First-principles data

We ran r2SCAN+U on NaCu4O9P2Cl (space group P2_1/c) and found that its abs(CQ) for Cl is 11.8 MHz and its highest Cl NQR frequency is 5.95 MHz.
We ran r2SCAN+U on CuK2Cs4Si2O8 (space group P4_2/mnm) and found that its abs(CQ) for K is 2.94 MHz, its highest K NQR frequency is 1.49 MHz, its electric field gradient Vzz at Cu is -4.13 ×10²¹ V/m², its electric field gradient asymmetry η at the copper nucleus is 0.56, its abs(CQ) for Cu is 22.0 MHz and its highest Cu NQR frequency is 11.5 MHz.
When GaBa4I2Br (space group P2/m) is calculated with r2SCAN+rVV10, the abs(CQ) for Br is 26.6 MHz and the highest Br NQR frequency is 14.0 MHz.
When β-cuprous aluminum chloride is calculated with r2SCAN+rVV10, the abs(CQ) for Al is 0.531 MHz and the highest Al NQR frequency is 0.141 MHz.
We ran DFT (r2SCAN) on SrMgP2O7 (space group P21/c) and found that its abs(CQ) for Mg is 10.2 MHz and its highest Mg NQR frequency is 2.99 MHz.
When InZnSb2 (space group I-42d) is calculated with r2SCAN+rVV10, the abs(CQ) for In is 4.29 MHz, the highest In NQR frequency is 0.715 MHz, the electric field gradient Vzz at Sb is -6.79 ×10²¹ V/m², the electric field gradient asymmetry η at the antimony nucleus is 0.65, the abs(CQ) for Sb is 89.1 MHz and the highest Sb NQR frequency is 25.0 MHz.
When LaPdCuIn (space group R3m) is calculated with DFT (r2SCAN), the abs(CQ) for Pd is 154 MHz, the highest Pd NQR frequency is 46.2 MHz, the electric field gradient Vzz at Cu is 6.78 ×10²¹ V/m², the electric field gradient asymmetry η at the copper nucleus is 0.00, the abs(CQ) for Cu is 36.0 MHz and the highest Cu NQR frequency is 18.0 MHz.
When Bi4ZnAu3Ba2 (space group P-4m2) is calculated with r2SCAN+rVV10, the abs(CQ) for Zn is 4.32 MHz and the highest Zn NQR frequency is 1.30 MHz.